First-principles data

We ran r²SCAN+D3(BJ) on Al substituting for Sn in NbSnS4 (space group P-3m1) (1 in 4) and found that its density of states within about 0.4 eV of the Fermi level is 0.433 states/eV per atom.

When cubic SrNbO3 is calculated with LAK, the density of states within about 0.4 eV of the Fermi level is 0.243 states/eV per atom.